Simulation summary

Compound, Space group, Case, Theory, Remark, Result
Hf2WSi3C6, #156, "Ge at the Si position (site 2 of 3), 1/9 substitution", r2SCAN, -, unit-cell parameter a 3.269 Å; lattice parameter c 16.43 Å; average bond length at the dopant site (4 nearest neighbors) 2.030 Å; volume change per atom 0.806 %
Ruddlesden-Popper Sr3Fe2O6, -, "(101)-oriented surface, 11.2-Å-thick slab", r2SCAN, not the ground state, net spin moment 0.88 Bohr magnetons per atom
B4NP2As, #8, -, r2SCAN, -, E_f -0.21 eV/atom
VRh2Ga, P4/mmm, "(110) surface, 7.9 Å film", r²SCAN-L, -, N(E) within ~0.2 eV of E_F 0.830 states/eV per atom
TiAu2Sn, P4/mmm, -, SOGGA11, -, N(E) within ~0.4 eV of E_F 0.687 states/eV per atom
antiperovskite La3InO, Pm-3m, "Bi substituting for In, 1 in 8", PBEsol, doubtful, substitution energy -0.61 eV
Pb4CdTe5, -, "(100) film, about 8 Å thick ({322} on the underlying cubic axes), with Se for the outermost Te", HISS, -, computed lowest direct bandgap 1.117 eV
CoPdNi3, #8, "(010)-oriented surface, 6.4-Å-thick slab", PET-OMat-S (machine-learned potential), -, surface energy per unit area 2.09 J m-2
HfZr2Zn3, #123, "(110)-oriented surface, 7.0-Å-thick slab", HSE06, -, electron work function 4.30 eV
PtVMoSe6, Cm, -, rMS-RPBEl, doubtful: it includes the strain energy of another functional's geometry, E_f -0.42 eV/atom
Ag3In, C2/m, "neutral Ag vacancy (site 1 of 3), 32-atom cell", HSE06, -, N(E) within ~0.4 eV of E_F 0.283 states/eV per atom
InSnSe3, #2, -, PET-OMat-S (machine-learned potential), -, "Voigt–Reuss–Hill shear modulus 13.39 GPa; E_Hill 33.04 GPa; Poisson's ratio from the Hill-averaged bulk and shear moduli 0.233; speed of sound (longitudinal, polycrystalline) 2.722 km/s; shear sound speed (polycrystalline) 1.605 km/s; Debye temperature from elastic constants 170.3 K"
TiMnO4, #13, "(001)-oriented surface, 4.9-Å-thick slab", LDA, not the ground state, E_vac − E_CBM 6.18 eV
Ti13Co2, #2, "neutral Ti antisite on the Co site, 30-atom simulation cell", PBEsol, -, N(E) within ~0.4 eV of E_F 1.254 states/eV per atom
SrMg2H6, #162, "(11-20)-oriented surface, 10.2-Å-thick slab", PET-OMat-S+D3(BJ) (machine-learned potential), "doubtful: the cells may differ in a second way, such as a distortion that only some of them made, so their differences needn't come from the stated change", surface energy per unit area 0.60 J m-2
TaAu4, #12, "In at the Au position (site 2 of 2), 1/24 substitution", r2SCAN, -, N(E) within ~0.4 eV of E_F 0.582 states/eV per atom
Rh2Zn, I4/mmm, "(001) surface, 21.9 Å film", PBEsol, -, N(E) within ~0.2 eV of E_F 1.476 states/eV per atom
MgLa4Ru, #216, "Fe at the Ru position, 1/4 substitution", r2SCAN, -, unit-cell parameter a 14.27 Å; average bond length at the dopant site (6 nearest neighbors) 2.862 Å; volume change per atom -1.092 %
LuLaO2, #166, "neutral interstitial H atom, 28-atom simulation cell, with respect to the elemental phases", MACE-MPA-0 (machine-learned potential), -, E_form -0.28 eV
ordered PbS0.75Te0.25, #65, -, SG4, -, computed gap between the highest occupied and lowest unoccupied levels 0.000 eV
ordered Sn0.5Si3.5Ge3C, #44, "neutral Sn antisite on the Si site (next to 2 C and 2 Ge), 32-atom simulation cell, with respect to the elemental phases", SevenNet-0 (machine-learned potential), doubtful: it relaxed to a cell whose proportions differ from the given one's by over 8%, E_form 0.09 eV
Ca2MgS3, #71, -, LDA, doubtful: it includes the strain energy of another functional's geometry, E_f -2.06 eV/atom
Ru3Rh, #44, "(100)-oriented surface, 5.4-Å-thick slab", HSEsol, -, computed energy gap 0.00 eV
Hg3In2GaTe3I3, P31m, -, HSE06+D3(BJ), -, E_f -0.47 eV/atom